{"compound": "Mo3Nb2", "space_group": "#12", "method": "SCAN", "DOS near EF (about ±0.2 eV) [states/eV per atom]": 0.550}
{"compound": "Ru3Cr", "space_group": "#221", "system": "uniaxial [001] strain of +2.4%", "method": "LDA", "DOS near EF (about ±0.2 eV) [states/eV per atom]": 1.106, "mean carrier speed at the Fermi energy [10⁵ m/s]": 4.244}
{"compound": "Ni2Zr3HfGe2Si2", "space_group": "#8", "system": "at p = 10 GPa", "method": "r2SCAN", "DOS near EF (about ±0.2 eV) [states/eV per atom]": 0.526}
{"compound": "PtNiRu4Ta2", "space_group": "#123", "method": "vdW-DF2", "DOS near EF (about ±0.2 eV) [states/eV per atom]": 0.829}
{"compound": "Zr2S3", "space_group": "#12", "system": "uniaxial [100] strain of -0.75%", "method": "r2SCAN", "DOS near EF (about ±0.2 eV) [states/eV per atom]": 0.464, "strain energy [meV/atom]": 0.432, "applied uniaxial stress (σ > 0 for tension) [GPa]": -0.921}
{"compound": "Ir2TiB4", "space_group": "#71", "system": "constrained to the TiCo2B4 lattice", "method": "PBEsol", "DOS near EF (about ±0.2 eV) [states/eV per atom]": 0.396}
{"compound": "Cu2Pd3", "space_group": "#166", "method": "r2SCAN+SOC", "DOS near EF (about ±0.2 eV) [states/eV per atom]": 0.960}
{"compound": "Ga2ZnPt4La", "space_group": "#166", "method": "r2SCAN", "DOS near EF (about ±0.2 eV) [states/eV per atom]": 0.349}
{"compound": "V2NbSb", "space_group": "#40", "method": "WC", "DOS near EF (about ±0.2 eV) [states/eV per atom]": 0.660}
{"compound": "SnAu3", "space_group": "#225", "method": "HSE06", "DOS near EF (about ±0.2 eV) [states/eV per atom]": 0.195}
{"compound": "BaZnSb2", "space_group": "P4/nmm", "system": "+2.4% biaxial strain in the (001) plane", "method": "PBEsol", "remark": "doubtful", "DOS near EF (about ±0.2 eV) [states/eV per atom]": 0.181}
{"compound": "AlPd2Y", "space_group": "#194", "system": "under biaxial strain of +1% in the (0001) plane", "method": "vdW-DF2", "DOS near EF (about ±0.2 eV) [states/eV per atom]": 0.541}
{"compound": "MnCoY2CSi2", "space_group": "#8", "system": "uniaxial [001] strain of -2%", "method": "r2SCAN", "DOS near EF (about ±0.2 eV) [states/eV per atom]": 0.395, "strain energy [meV/atom]": 3.710, "applied uniaxial stress (σ > 0 for tension) [GPa]": -4.022}
{"compound": "GaNiRu2Zr4", "space_group": "#166", "system": "uniaxial [0001] strain of -0.8%", "method": "r2SCAN", "DOS near EF (about ±0.2 eV) [states/eV per atom]": 0.755, "strain energy [meV/atom]": 0.424, "applied uniaxial stress (σ > 0 for tension) [GPa]": -0.974}
{"compound": "Ga3Co2", "space_group": "#164", "system": "uniaxial [0001] strain of -1%", "method": "r2SCAN", "DOS near EF (about ±0.2 eV) [states/eV per atom]": 0.801, "strain energy [meV/atom]": 1.449, "applied uniaxial stress (σ > 0 for tension) [GPa]": -3.215}
{"compound": "IrCo2TiSi5", "space_group": "#156", "method": "LDA", "DOS near EF (about ±0.2 eV) [states/eV per atom]": 0.551}
{"compound": "PtTa", "space_group": "#221", "method": "LDA", "DOS near EF (about ±0.2 eV) [states/eV per atom]": 1.322, "mean carrier speed at the Fermi energy [10⁵ m/s]": 4.676}
{"compound": "Sr3RuO6", "space_group": "C2/m", "system": "-1% uniaxial strain along [100]", "method": "WC", "DOS near EF (about ±0.2 eV) [states/eV per atom]": 0.484, "spin polarization near the Fermi level [%]": 93.53, "largest on-site spin moment [Bohr magnetons]": 1.217}
{"compound": "copper(I) telluride (Cu2Te)", "space_group": "#63", "system": "under biaxial strain of +2% in the (010) plane", "method": "LDA", "DOS near EF (about ±0.2 eV) [states/eV per atom]": 0.412}
{"compound": "Ti2CuAl2", "space_group": "R3m", "system": "-2% uniaxial strain along [0001]", "method": "PBEsol", "DOS near EF (about ±0.2 eV) [states/eV per atom]": 0.751, "strain energy [meV/atom]": 4.197, "applied uniaxial stress (σ > 0 for tension) [GPa]": -4.426}
{"compound": "Zn2ScCaGe2", "space_group": "#164", "system": "constrained to the CaScCu2Ge2 lattice", "method": "r2SCAN-L", "DOS near EF (about ±0.2 eV) [states/eV per atom]": 0.356}
{"compound": "TaAl2C2", "space_group": "#71", "system": "at p = 1.5 GPa", "method": "LDA", "DOS near EF (about ±0.2 eV) [states/eV per atom]": 0.432}
{"compound": "Al3Pd4La", "space_group": "#166", "method": "r2SCAN", "DOS near EF (about ±0.2 eV) [states/eV per atom]": 0.453}
{"compound": "niobium monosulfide (NbS)", "space_group": "#129", "method": "r2SCAN", "DOS near EF (about ±0.2 eV) [states/eV per atom]": 0.647, "polycrystalline shear modulus in the Voigt-Reuss-Hill approximation [GPa]": 60.40, "isotropic Young's modulus in the Voigt–Reuss–Hill (VRH) scheme [GPa]": 154.5, "C11 [GPa]": 253.1, "C12 [GPa]": 113.0, "C13 [GPa]": 77.94}